DFT results

crystal & symmetry & functional & theoretical least direct gap slope with log volume [eV] & hydrostatic bulk modulus [GPa] \\
\hline
As2Se2S & P-1 & r2SCAN+rVV10 & 0.61 & 14.1 \\